YAgAu2Ga2 (space group P-3m1) by r²SCAN -> Ga 4s electron count per atom (filled states) 1.3, band center ε_4s − E_F of occupied Ga states -6.80 eV, Ga 4p electron count per atom (filled states) 2.5, band center ε_4p − E_F of occupied Ga states -3.39 eV
Sr2Mg3Ag (space group R-3m) by r²SCAN -> ε_2^inter(3 eV) 3.3, ε_2^inter(5 eV) 3.1
Zr6CoPd (space group I4/mmm) by r²SCAN -> Zr 4d electron count per atom (filled states) 3.1, band center ε_4d − E_F of occupied Zr states -1.51 eV, Co 3d electron count per atom (filled states) 7.8, band center ε_3d − E_F of occupied Co states -2.24 eV, Pd 4d electron count per atom (filled states) 9.2, band center ε_4d − E_F of occupied Pd states -3.95 eV
Ba2InBiSb (space group P21/m) by r²SCAN+rVV10 -> minimum In–Sb interatomic distance 2.86 Å, minimum In–Bi interatomic distance 3.07 Å, minimum Ba–Sb interatomic distance 3.48 Å, minimum Ba–In interatomic distance 3.49 Å
Sr2Ca(AsO4)2 (space group R-3m) by r²SCAN -> minimum As–O interatomic distance 1.66 Å, minimum Sr–O interatomic distance 2.33 Å, minimum Ca–O interatomic distance 2.52 Å
Co4AuAl5 (space group P4/mmm) by r²SCAN -> Co 3d PDOS at E_F (states/eV/Co atom) 0.34, Au 5d PDOS at E_F (states/eV/Au atom) 0.065, Al 3p PDOS at E_F (states/eV/Al atom) 0.12
La8CoAl2 (space group C2/m) by r²SCAN -> mean Bader effective charge Q_B of La 0.63 e, mean Bader effective charge Q_B of Co -1.73 e, mean Bader effective charge Q_B of Al -1.66 e
MoPd4Pt3 (space group Pmmn) by r²SCAN -> Mo 4d electron count per atom (filled states) 5.0, band center ε_4d − E_F of occupied Mo states -3.36 eV, Pd 4d electron count per atom (filled states) 9.2, band center ε_4d − E_F of occupied Pd states -2.81 eV, Pt 5d electron count per atom (filled states) 8.9, band center ε_5d − E_F of occupied Pt states -3.69 eV